First-principles data

AM05 run on Sr4Mg3Al (P4/mmm, No. 123), neutral antisite magnesium on the strontium sublattice (MgSr) (8-fold site), 32-atom supercell finished: density of states within about 0.4 eV of the Fermi level = 0.771 states/eV per atom
r2SCAN+SOC run on Mg2Sc3Cu (P4/mmm, No. 123), magnesium-site lithium (LiMg), 1-in-8 replacement (remark: doubtful: it includes the strain energy of another functional's geometry) finished: substitution energy = 0.55 eV
HSE12s run on ordered Sr0.7Ca0.3 (P-1, No. 2), (0 0 1) slab, slab thickness = 10.2 Å finished: work function = 2.72 eV
PBEsol run on VPt12Zn3 (P4/mmm, No. 123), platinum-site nickel (Ni_Pt) (site 2 of 5), x_Ni = 4.17% finished: density of states within about 0.4 eV of the Fermi level = 0.802 states/eV per atom
r2SCAN+SOC run on AgBiSTe (P4/nmm, No. 129), (1 0 0) slab, slab thickness = 4.7 Å (remark: doubtful: it includes the strain energy of another functional's geometry) finished: surface energy = 0.13 J/m2
LDA run on Ta2AlC MAX phase (P63/mmc), Li substituting for Ta, 1 in 16 finished: density of states within about 0.4 eV of the Fermi level = 0.308 states/eV per atom
r2SCAN run on Ag5In (R32), Ga substituting for In, 1 in 4 finished: density of states within about 0.4 eV of the Fermi level = 0.253 states/eV per atom
r2SCAN+SOC run on Ru3CoNi2Al6 (Amm2), Ag substituting for Ru (next to 8 Al, 2 Co, 1 Ni and 3 Ru), 1 in 6 finished: density of states within about 0.4 eV of the Fermi level = 0.349 states/eV per atom
r2SCAN+D3(BJ) run on YSnSe2O (Cmme), Gd substituting for Y, 1 in 6 (remark: doubtful: it includes the strain energy of another functional's geometry) finished: substitution energy = 0.23 eV
PBEsol run on HfGe2 (P6222, No. 180), (0001) slab, slab thickness = 16.3 Å finished: calculated band gap = 0.00 eV; vs measured: bulk HfGe2 (Cmcm): band gap 0 eV (a metal, no gap)
r2SCAN run on BaPtZn (P63/mmc, No. 194), neutral vacancy on the zinc sublattice (VZn), 24-atom supercell finished: mean outward shift of the defect site's first shell of neighbours = 0.184 Å, largest shift of a host atom = 0.184 Å
HSE06 run on CdZn3Se3Te (R3m, No. 160), cadmium-site indium (InCd), 1-in-4 replacement (remark: doubtful: it includes the strain energy of another functional's geometry) finished: substitution energy = 1.38 eV
r2SCAN run on Pd3Ni4Ge4 (Imm2, No. 44) finished: density of states within about 0.4 eV of the Fermi level = 0.406 states/eV per atom
BLYP+D3 run on Ba2Cd2As3 (C2/m), Zn substituting for Cd (site 2 of 2), 1 in 12 (remark: doubtful: it includes the strain energy of another functional's geometry) finished: substitution energy = 0.11 eV
MS1 run on FeCo5Zn2 (I4/mmm), (100) surface, 9.8 Å film finished: net moment = 1.37 μB/atom
HSE06 run on TiCoGe2 (P4/nmm, No. 129), (1 0 0) slab, slab thickness = 3.7 Å (remark: doubtful) finished: density of states within about 0.2 eV of the Fermi level = 0.368 states/eV per atom
r2SCAN run on Y3MoC3 (Cmcm, No. 63), neutral antisite yttrium on the molybdenum sublattice (YMo), 28-atom supercell finished: density of states within about 0.4 eV of the Fermi level = 0.342 states/eV per atom
AM05 run on YZrAs (P4/nmm), (100) surface, 6.1 Å film (remark: doubtful: it includes the strain energy of another functional's geometry) finished: surface energy = 1.63 J/m2
r2SCAN run on orthorhombic PtGe, (1 1 0) slab, slab thickness = 7.8 Å finished: mean distance to the nearest neighbour = 2.457 Å, distance between the film's outermost nuclei = 7.186 Å, shortest distance between two atoms = 2.396 Å
vdW-DF-cx run on TaNi6Zn (P-6m2, No. 187), neutral antisite zinc on the nickel sublattice (ZnNi) (site 1 of 2), 24-atom supercell (remark: doubtful: the average over energy may be far from the value at the Fermi level itself, and can even change the other way) finished: density of states within about 0.4 eV of the Fermi level = 0.588 states/eV per atom
r2SCAN run on HfTiIr2Co2Zn2 (P-4m2, No. 115), neutral vacancy on the zinc sublattice (VZn) (site 1 of 2), 32-atom supercell finished: mean outward shift of the defect site's first shell of neighbours = -0.005 Å, largest shift of a host atom = 0.036 Å
AM05 run on Zr2NiAl8 (P4/mmm), neutral Zr vacancy, 33-atom cell finished: density of states within about 0.4 eV of the Fermi level = 0.356 states/eV per atom
LDA run on CsTlTe (P3m1, No. 156), (11-20) slab, slab thickness = 7.5 Å (remark: doubtful: it includes the strain energy of another functional's geometry) finished: surface energy = 0.25 J/m2
DD-r2SCANH run on SrBi2Al2O7 (R32), neutral Bi vacancy, 48-atom cell finished: calculated widest gap near the Fermi level = 4.109 eV, calculated gap between filled and empty levels = 4.109 eV, net spin moment of the cell = 3 μB, largest spin moment on one atom = 0.793 μB